Simulation summary

BaSrCa$_2$Zn (P4/mmm)
functional: PBEsol+D3(BJ)
electronic density of states near the Fermi level (within about 0.2 eV): 1.240 states/eV per atom

AgAlS2 (R-3m)
functional: hybrid DFT (HSE06)
lattice constant a: 3.538 Å
lattice parameter c: 21.83 Å
density: 4.189 g/cm^3
avg. NN distance r$_{NN}$: 2.374 Å
smallest first-neighbour distance of sulfur: 2.363 Å
longest S bond length in the first coordination shell: 2.408 Å
measured: AgAlS2 (chalcopyrite, I-42d): density = 3.94 g/cm³